{"compound": "Li2CdSiSeTe3", "space_group": "Cm, No. 8", "method": "GGA-PBEsol", "volume [Å³ per atom]": 28}
{"compound": "Hf2Ta2C3N", "space_group": "Pmmm, No. 47", "method": "GGA-PBEsol", "volume [Å³ per atom]": 11}
{"compound": "Al5P4Sb", "space_group": "I-4m2", "method": "r²SCAN", "volume [Å³ per atom]": 22}
{"compound": "TiSi3C4", "space_group": "Amm2, No. 38", "method": "PET-OMAD-S (machine-learned potential)", "volume [Å³ per atom]": 11}